First-principles data

Calculations on the NV defect (q = −1) in zinc-blende SiC with carbon in the side position at a strain of (+2%, +2%, 0%) with PBE (216 sites) yield a zero-field splitting D of 718.4 MHz, a rhombic ZFS parameter of 222 MHz and a ¹³C isotropic hyperfine constant a at the C1 site of 47.6 MHz.